Calculated properties

compound	space group	method	result
As8Se3	R-3m, #166	r²SCAN+D4	density 5.53 g/cm^3; decomposition energy (negative if stable) 25 meV per atom; DOS at the Fermi level 0.09 per eV per atom
Ag2SrSe2	P-3m1, #164	r²SCAN+rVV10	density 6.28 g/cm^3; decomposition energy (negative if stable) 12 meV per atom; energy of cohesion 3.74 eV/atom
AgYSb2	P4/nmm, #129	optB86b-vdW	density 7.58 g/cm^3; decomposition energy (negative if stable) -39 meV per atom; DOS at the Fermi level 0.33 per eV per atom
rock salt scandium arsenide	Fm-3m, #225	PBEsol	density 5.03 g/cm^3; decomposition energy (negative if stable) -304 meV per atom; DOS at the Fermi level 0.14 per eV per atom